Simulation summary

Crystal	System	Functional	Remark	Quadrupole coupling C_Q of ⁷¹Ga [MHz]	Field-gradient asymmetry η
amorphous InGaZnO4	Ga atom (bonded to 4 O; 3.05 Å from the defect) at interstitial H (charge +1; as a hydroxyl; nearest metals In at 2.4 Å, In at 2.6 Å, Ga at 2.9 Å, In at 3.0 Å and Ga at 3.1 Å)	r2SCAN	such values missed their lab check; a learned potential made the glass	-23.0	0.34